DFT-HSE06 gives Ba2NH in No. 166 a magnetization M of 0.00 μB per atom.

DFT-PBE predicts that Na7Cd in Fm-3m has a theoretical bandgap energy of 0.00 eV.

DFT-r2SCAN predicts that ScNb3WSe8 in No. 194 has a theoretical minimum direct band gap of 0.71 eV.

r²SCAN+D4 gives LiBiO2 in No. 72 a conduction-band density of states effective mass of 1.65 m_0, a minimum interband spacing to the next-higher band over near-edge electron states of 0.00 eV, an effective electron mass m_n* in the direction of lowest mass of 0.18 m_0, an energy separation to the next conduction band at the CBM of 0.17 eV, a hole density-of-states effective mass of 3.39 m_0 and a minimum VB1–VB2 splitting over states near the VBM of 0.20 eV.

DFT-r2SCAN predicts that Na3(SeO3)F in No. 160 has a total (electronic + ionic) dielectric constant of 5.4.

DFT-HSE06 predicts that Na3YF6 in No. 7 has a theoretical bandgap energy of 8.89 eV.

DFT-r2SCAN predicts that LiSm in Pm-3m has a volume per atom of 27.4 Å3/atom.

DFT-r2SCAN predicts that Ti2Mn3NiC in No. 123 has a root mean square Fermi velocity of 2.78 10⁵ m/s and a majority-spin plasma frequency squared minus minority-spin plasma frequency squared of -3.5 eV².